First-principles data

* In6Au2Pt (space group Immm): r²SCAN states at the Fermi level per eV per atom of its element (Pt 5d) 0.18, states at the Fermi level per eV per atom of its element (Au 5d) 0.059, states at the Fermi level per eV per atom of its element (In 5s) 0.072, states at the Fermi level per eV per atom of its element (In 5p) 0.30